Computed values

LAK on r²SCAN geometries gives a Zn atom (bonded to 4 O at 1.94 to 2.05 Å) (the higher in coupling of 2 such) in amorphous In-Zn oxide (In:Zn = 1:3) (defect-free, quenched sample 5) (remark: such values missed their lab check; a learned potential made the glass) an electric quadrupole interaction constant C_Q(⁶⁷Zn) of 15.4 MHz.

r²SCAN with semicore states predicts that a Zn atom (bonded to 4 O at 1.91 to 2.08 Å) in amorphous Ga-Zn oxide (Ga:Zn = 1:2) (defect-free, quenched sample 6) (remark: such values missed their lab check; a learned potential made the glass) has an electric quadrupole interaction constant C_Q(⁶⁷Zn) of 22.8 MHz.